Calculated properties

Within DFT-r2SCAN, Ti segregated at the Σ9 (221)[1-10] symmetric tilt grain boundary in bcc W (solute concentration at the boundary of 1 atom/0.90 nm²) (remark: this method missed its lab check) is found to have a segregation energy from a substitutional site in bulk W (negative if bound) (most stable site) of -0.17 eV.